Simulation summary

At the r²SCAN level, an O atom (bonded to 1 In, 1 Ga and 1 Zn; 3.90 Å from the defect) at interstitial H (charge +1; as a hydroxyl; nearest metals Ga at 2.4 Å, Zn at 2.5 Å, In at 2.9 Å, Zn at 2.9 Å and Zn at 3.0 Å) in amorphous InGaZnO4 of low density (5.24 g/cm³) (remark: not checked against measurements; a learned potential made the glass; includes a lasting rearrangement of the glass; without the cell's charged background, about 0.2 eV higher per unit of positive charge; with the core hole its sign may differ) shows an initial-state O 1s binding energy relative to the average for oxygen in the defect-free film of -0.36 eV and an O 1s binding energy shift in the initial-state approximation, relative to the same atom without the defect of 0.34 eV.